Calculated properties

[r2SCAN+rVV10] PdTi2S6 (space group P-1): electron effective mass in a direction tilted 7 degrees from the a axis = 0.24 m_0, electron mass 15° off the c-axis = 1.1 m_0, effective mass of electrons (15° from the normal to the a–c plane) = 2.7 m_0
[DFT (r2SCAN)] Zr8Bi2S (space group C2/m, No. 12): shear modulus of elasticity = 48.5 GPa, Young's modulus (Y) = 126 GPa, Poisson coefficient = 0.30, density ρ = 7.76 g cm⁻³, incompressibility K = 105 GPa, universal anisotropy factor AU = 0.78
[DFT (r2SCAN)] CaNb4O8 (space group Cm, No. 8): stiffness matrix element C11 = 304 GPa, stiffness matrix element C12 = 119 GPa, stiffness matrix element C13 = 117 GPa, stiffness matrix element C22 = 322 GPa, stiffness matrix element C23 = 114 GPa, stiffness matrix element C33 = 294 GPa
[DFT (r2SCAN)] Mg2Ni2Sn (space group C2/c): Ni 3d projected DOS at the Fermi level (states/eV per Ni atom) = 0.58, Sn 5s projected DOS at the Fermi level (states/eV per Sn atom) = 0.053, Sn 5p projected DOS at the Fermi level (states/eV per Sn atom) = 0.51
[r2SCAN+rVV10] HfSnSe3 (space group Pnma): ratio of bulk to shear moduli (K/G) = 1.61, compressional wave velocity = 2.81 km s⁻¹, transverse elastic wave velocity vt = 1.64 km s⁻¹, average sound velocity = 1.82 km s⁻¹, Debye temperature θD = 181 K, glass limit of κ_lat = 0.38 W m⁻¹ K⁻¹
[r2SCAN+rVV10] Nd2TeS2 (space group P-3m1, No. 164): me* = 0.56 m_0
[r2SCAN+rVV10] Bi2SbS4Cl (space group C2/m): dNN(Bi–S) = 2.70 angstrom, dNN(Sb–S) = 2.71 angstrom, dNN(Bi–Cl) = 3.15 angstrom
[DFT (r2SCAN)] HfO(SO4) (space group Pnma, No. 62): mean Bader charge on hafnium atoms = 2.80 e, mean Bader charge on sulfur atoms = 4.19 e, mean Bader charge on oxygen atoms = -1.40 e
[r2SCAN shifted to the HSE06 gap] KCoIrS3 (space group P21/m): calculated energy difference ΔE (absorption onset minus band gap) = 0.01 eV, threshold energy for direct absorption of 10 per micrometer = 2.43 eV, direct-transition absorption coefficient α(589 nm) = 0.00 per μm, ideal PCE at 0.5 μm absorber thickness (direct transitions only) = 19.1 %
[hybrid DFT (HSE06)] Y7FeCl12 (space group R-3, No. 148): max abs(m) in Fe atomic spheres = 1.29 μB, max abs(m) in Y atomic spheres = 0.12 μB
[DFT (r2SCAN)] Ta2MnPd8 (space group C2/m, No. 12): Vzz(Ta) = -2.16 ×10²¹ V/m², electric field gradient asymmetry η at the tantalum nucleus = 0.72, absolute value of the nuclear quadrupole coupling constant of tantalum = 166 MHz, frequency of the uppermost Ta NQR line = 33.5 MHz, Vzz(Mn) = -1.96 ×10²¹ V/m², electric field gradient asymmetry η at the manganese nucleus = 0.43
[DFT (r2SCAN)] Zr5RuCu4 (space group P4/mmm): Zr 4d electron count per atom (filled states) = 3.2, mean energy of the filled zirconium 4d states measured from the Fermi level = -2.17 eV, Ru 4d electron count per atom (filled states) = 7.4, mean energy of the filled ruthenium 4d states measured from the Fermi level = -2.79 eV, Cu 3d electron count per atom (filled states) = 9.6, mean energy of the filled copper 3d states measured from the Fermi level = -3.37 eV
[DFT (r2SCAN)] Cd2P6O17 (space group P2_1/c, No. 14): dNN(P–O) = 1.46 angstrom, dNN(Cd–O) = 2.22 angstrom
[DFT (r2SCAN)] Sc3ZrCu2 (space group P4mm): CIELAB lightness L* = 80, a* value = -2, b* value = 7, chroma C* = 7
[DFT (r2SCAN)] BiRhS2 (space group R-3m): calculated E_gap = 0.00 eV
[DFT (r2SCAN)] YRh6Zn5 (space group Immm): Vzz(Y) = 0.72 ×10²¹ V/m², electric field gradient asymmetry η at the yttrium nucleus = 0.23
[r2SCAN + SOC] SrCo2AsN (space group Cmcm): orbital magnetic moment of cobalt with spins along the a axis = 0.081 μB, mL(Co) with spins along the c direction = 0.077 μB
[r2SCAN+rVV10] C6H13Cl2NO2PtS (space group P-1, No. 2): calculated direct gap Eg^dir = 3.55 eV, calculated band gap in the presence of spin-orbit coupling = 3.37 eV
[DFT (r2SCAN)] Hf2FeNiBi2 (space group I-42d, No. 122): Vzz(Hf) = -7.46 ×10²¹ V/m², electric field gradient asymmetry η at the hafnium nucleus = 0.92, absolute value of the nuclear quadrupole coupling constant of hafnium = 608 MHz, frequency of the uppermost Hf NQR line = 118 MHz, Vzz(Fe) = 0.29 ×10²¹ V/m², electric field gradient asymmetry η at the iron nucleus = 0.00
[DFT (r2SCAN)] Ni4PdPt3 (space group P4/mmm, No. 123): plasma energy = 6.05 eV, √⟨v_F²⟩ = 4.56 ×10⁵ m/s, ρ0λ product = 7.34 ×10⁻¹⁶ Ω m², minimum plasma frequency = 5.84 eV, highest plasma frequency ωp in any direction = 6.45 eV, electrical resistivity times electron mean free path (ρ·λ) for transport along the best axis = 6.48 ×10⁻¹⁶ Ω m²
[r2SCAN+rVV10] Ag2AsTeS4 (space group P1, No. 1): stiffness matrix element C45 = 1.9 GPa, stiffness matrix element C46 = -3.8 GPa, stiffness matrix element C56 = 1.2 GPa
[DFT (r2SCAN)] PrCrGe3 (space group P6_3/mmc, No. 194): minimum Ge–Ge interatomic distance = 2.55 angstrom, dNN(Cr–Ge) = 2.56 angstrom, dNN(Pr–Ge) = 3.10 angstrom
[r2SCAN+U] Mg8Mn3O11 (space group R-3m): spacing between the uppermost valence band and the next one of like spin = 0.00 eV
[DFT (r2SCAN)] KLiSiP2 (space group C2/m): formation energy = -0.57 eV atom⁻¹
[r2SCAN+rVV10] C11H9CuIN3O (space group P-1, No. 2): stiffness matrix element C11 = 30.6 GPa, stiffness matrix element C12 = 9.2 GPa, stiffness matrix element C13 = 11.0 GPa, stiffness matrix element C22 = 13.1 GPa, stiffness matrix element C23 = 10.5 GPa, stiffness matrix element C33 = 16.2 GPa
[r2SCAN+U] VP2O7 (space group P21/c): Vzz(V) = 8.44 ×10²¹ V/m², electric field gradient asymmetry η at the vanadium nucleus = 0.44, absolute value of the nuclear quadrupole coupling constant of vanadium = 10.6 MHz, frequency of the uppermost V NQR line = 2.23 MHz
[r2SCAN+rVV10] Ta4Pd3S16 (space group C2/m, No. 12): density of states at the Fermi level with spin-orbit coupling = 0.11 per eV per atom
[r2SCAN+rVV10 shifted to the HSE06 gap] ZrNb6Cl18 (space group R-3): n(E ⊥ c) at 589 nm = 2.04, index of refraction along c at a wavelength of 589 nm = 2.07
[DFT (r2SCAN)] Hf2NiIr3Si4 (space group P-4m2, No. 115): bulk elastic modulus = 215 GPa
[r2SCAN+rVV10] Sr5Bi3Br (space group P6_3/mcm, No. 193): absolute value of the nuclear quadrupole coupling constant of bromine = 14.3 MHz, frequency of the uppermost Br NQR line = 7.13 MHz
[DFT (r2SCAN)] Ni3Ge4 (space group C2/m): interband ε2 at 0.5 eV = 62, interband ε2 at 0.75 eV = 51, interband ε2 at 1 eV = 34, interband ε2 at 1.25 eV = 28, interband ε2 at 1.5 eV = 26, interband ε2 at 2 eV = 23
[r2SCAN+U] Ba3Sn2MoO9 (space group C2/m, No. 12): total magnetic moment per atom = 0.00 μB/atom